1. InGaC₃N₆ [R3c]: rev-vdW-DF2 (remark: doubtful: it includes the strain energy of another functional's geometry) energy of mixing from Ga2C3N6 and In2C3N6 in the R-3c structure 6.585 meV/atom